transition structure for formation of RhF5I and SiH2FI via gas-phase ligand exchange of RhF6 with SiH2I2, quartet path, step 2 of 2
functional: ωB97X-D3(BJ)
length of the Rh–F bond that is cleaved in the reaction: 2.54 Å
Mayer bond order of the Rh–F bond broken in the reaction: 0.14
length of the Si–I bond that is cleaved in the reaction: 4.77 Å
Mayer bond order of the Si–I bond broken in the reaction: 0.00
Rh-I internuclear distance for the bond formed in going from reactants to products: 3.39 Å
Mayer bond order (MBO) of the Rh–I bond created during the reaction: 0.23

missing oxygen atom with 2 added fluorine atoms near the Al0.25Ga0.75N(0001)/Al2O3 interface, depth 0.8 Å in a-Al2O3 from interface 1 with the Ga face (0001) of Al0.25Ga0.75N
functional: r²SCAN
remark: one site in one model; a nearby site is lower; a lower state of another sort isn't counted; a lower structure may be missing; not checked against measurements
binding energy (positive if bound) relative to 2 separate atoms of interstitial F 5.2 Å into the amorphous Al2O3 (Fermi level at the VBM of Al0.25Ga0.75N): 1.86 eV
binding energy (positive if bound) relative to 2 separate atoms of interstitial F 5.2 Å into the amorphous Al2O3 (Fermi level at mid-gap of Al0.25Ga0.75N): 1.86 eV

baddeleyite-type HfO2, tin replacing hafnium complexed with titanium replacing hafnium (Sn(Hf)–Ti(Hf)), charge -1, spin 1/2, about C1 symmetry, nucleus: Ti with 7 O at 2.02 to 2.28 Å, part of the defect and with the most spin
functional: DD-PBE0 on HSE06 geometries
Voronoi spin population of the atom: 0.899 electrons

•As≡Ga2Al dangling bond with an added H, near the Al2O3/GaAs(001) interface with As termination, 1.0 Å from interface 2 on the GaAs side, bottom As-terminated GaAs(001) surface in contact with Al2O3
functional: HSE06
remark: one site in one model; a lower structure may be missing; not checked against measurements
energy cost of removing the bound H as a free atom with the Fermi energy at the valence band edge Ev of GaAs: 1.57 eV
H binding energy relative to the gas-phase atom (positive when bound, EF midway between the VBM and CBM of GaAs): 1.82 eV
energy cost of removing the bound H as a free atom with EF at the conduction band edge of GaAs: 2.12 eV

polar orthorhombic (space group No. 29) HfO2 co-substituted with La (3.12% of cation sites) and Y (3.12% of cation sites) plus compensating O-site vacancies (1.56% of O sites), fully relaxed at zero stress, one Hf30LaYO63 special quasirandom structure, uniform switching path that exchanges the polar and spacer layers
functional: r2SCAN+rVV10
mean anion displacement relative to the cations: 0.530 Å
anion effective charge Z_eff averaged over its displacement: -1.94 e

the aqueous oxidation of the Ge-H bond of GeH(GeH3)2-H (a cluster model of germanium) by Cl2, 3 further explicit waters, etchant at 1 mol/L, one-step oxidation
functional: ωB97M-V/C-PCM//B3LYP-D4
remark: this method missed its lab check; no saddle was found, so a constrained structure stands in for it
Gibbs energy of the transition state relative to the separated reactants (Ge-Cl forms, H-O forms, Ge-H breaks, Cl-Cl breaks and H transfer, 25 °C): 44.1 kJ/mol

ZrF4* + AlCl3* → AlCl3F* + ZrF3* on the Al-terminated D023 ZrAl3(110) surface
functional: RPBE//rev-vdW-DF2
activation energy relative to the separately adsorbed reactants: 1.21 eV

Ru (space group P63/mmc, no. 194), (0001) cleavage through a layer of substitutional Cu on Ru sites, Cu sheet density 15.79 nm⁻² (1 per primitive in-plane cell), no net charge, cleaved between atomic layers 2.13 Å apart, then relaxed with Cu on the surface
functional: r²SCAN
E_vac − EF (of the face with Cu): 4.5 eV

hydroxylated wurtzite ZnO(10-10), with 3.0 terminal OH, 3.0 bridging OH and 3.0 H2O per nm² of surface, adsorbed product of the step O-H* + SiH2Cl2 → O-SiH2Cl* + HCl, surface concentration Γ = 0.75 nm⁻²
functional: r2SCAN on r2SCAN+rVV10 geometries
remark: the product may have lower forms
adsorbate-induced vacuum level shift relative to the adsorbate-free surface: 0.24 eV

gaseous PH2(NHMe), name: (methylamino)phosphine
functional: binary-encounter-Bethe (BEB) theory on G0W0 levels//ωB97X-D3(BJ)
remark: not checked against measurements
total electron impact ionisation cross-section at 70 eV: 10.1 Å²
total electron impact ionisation cross-section at 100 eV: 9.70 Å²
total electron impact ionisation cross-section at 200 eV: 7.50 Å²
total electron impact ionisation cross-section at 500 eV: 4.30 Å²
total electron impact ionisation cross-section at 1000 eV: 2.58 Å²

an As vacancy near the interface of pseudomorphic In0.5Ga0.5P on GaAs(001), 2.1 Å into the GaAs from interface 1, at a site bonded to 4 Ga
functional: HSE06
remark: one site in one model; this method missed its lab check
A_iso(69Ga) of the atom with the highest spin population, q = 0: 2123.3 MHz

amorphous Ga-Zn oxide (Ga:Zn = 1:1), Ga atom (with a share of the trapped electrons; neighbours O at 1.87, 1.88 and 1.95 Å; nearest metal Zn at 2.39 Å; 1.68 Å from the defect) at an O vacancy (charge 0; the missing O was bonded to 2 Ga and 1 Zn; nearest metals Ga at 1.7 Å, Zn at 1.9 Å, Ga at 2.9 Å, Ga at 3.0 Å and Ga at 3.6 Å)
functional: r²SCAN
remark: a learned potential made the glass; includes a lasting rearrangement of the glass
excess s-electron population in the atomic sphere over that of the same atom in the absence of the defect: 0.09

the aqueous cleavage of the Si-N bond of SiF3-N(SiH3)2 (a cluster model of silicon nitride) by F⁻, 2 further explicit waters, etchant at 1 mol/L, associative path
functional: LC-ωPBE-D3(BJ)/SMD//B3LYP-D4
remark: this method missed its lab check; ωB97M-V's Si-N barriers are far below those from measured etch rates
ΔG‡ at 25 °C (maximum rise in G from the reactants or any prior minimum): 50.3 kJ mol⁻¹
decadic logarithm of the Eyring–Polanyi rate per bond in s⁻¹ at 25 °C with etchant at 1 mol dm⁻³: 4.0

amorphous In-Ga oxide (In:Ga = 1:1), In atom (with a share of the trapped electrons; neighbours O at 2.07, 2.25, 2.27 and 2.30 Å; nearest metal In at 2.75 Å; 1.87 Å from the defect) at an O vacancy with one H 2.5 Å away (charge -1; as H on metal; the missing O was bonded to 3 In; the metals nearest to the vacant site are In at 1.6 Å, In at 1.9 Å, In at 2.2 Å, Ga at 3.2 Å and In at 3.5 Å)
functional: LAK ΔSCF on r2SCAN geometries
remark: not checked against measurements; a learned potential made the glass; metals trap two of the electrons, and in HSE06 such forms are almost never as stable as charge +1; without the cell's charged background, about 0.2 eV higher per unit of positive charge
In 3d core-level binding energy shift relative to the In average in the defect-free film: -0.07 eV

MgO (space group Fm-3m, no. 225), fluorine replacing oxygen complexed with sodium replacing magnesium (F(O)–Na(Mg)), charge 0, atom: Na with 5 O at 2.19 to 2.21 Å and 1 F at 2.22 Å, part of the defect
functional: HSE06 ΔSCF on r2SCAN geometries
remark: such values missed their lab check, which had only other elements
Na 1s core-level shift with respect to Na_Mg in the -1 charge state: 0.86 eV

near-interface Si dangling bond with three C back-bonds at SiO2 on both polar faces of 4H-SiC, in model 3, 0.6 Å into the 4H-SiC from interface 1, the Si face, (0001), of 4H-SiC against SiO2, total charge 0, reaction: Si• + HCl → Si-Cl + H
functional: r²SCAN
remark: one path at one site in one model; the released atom ends up bonded, not free; not checked against measurements
forward reaction barrier: 0.52 eV
Ea,rev: 2.93 eV
reaction energy: -2.41 eV